SiH2Cl2 adsorbed on bare Ni(100), coverage 1.04 per nm², intact / r2SCAN+rVV10 (remark: at best metastable, as a reacted form is lower in r2SCAN+rVV10) / Bader charge on the adsorbate (net, positive for electron loss): -0.03 e / Δφ upon adsorption: -1.09 eV / adsorbate magnetic moment, Hirshfeld spin analysis, magnitude: 0.01 μ_B
atomic H on Si-terminated Mo₃Si(110) with 8.9 Si per nm² preadsorbed, 1.35 nm² cell / rev-vdW-DF2 / Bader charge on the adsorbate (net): -0.60 e / work function shift upon adsorption: -0.10 eV / ω_max of the adsorbate (harmonic): 2068 cm-1
P adatom on Pt(111) / rev-vdW-DF2 / Bader charge on the adsorbate (net): 0.45 e / change in work function due to adsorption of one adsorbate per 1.29 nm²: -0.14 eV / ω_max of the adsorbate (harmonic): 364 cm-1
Ru(EtCp)2 adsorbed on fluorinated rutile SnO2(110), with 4.7 terminal F and 4.7 bridging F per nm², coverage 0.78 per nm², intact / r2SCAN+rVV10 (remark: the gap nearly closes, so it's sensitive to the cell and method) / Bader charge on the adsorbate (net, positive for electron loss): 0.98 e / vacuum level shift ΔE_vac due to adsorption: -3.61 eV / adsorbate magnetic moment, Hirshfeld spin analysis, magnitude: 0.96 μ_B